crystal, symmetry, functional, reflectance (450 nm) [%], reflectance (550 nm) [%], reflectance (633 nm) [%], reflectance (650 nm) [%]
ScGa2, I41/amd, r2SCAN meta-GGA, 59, 63, 62, 61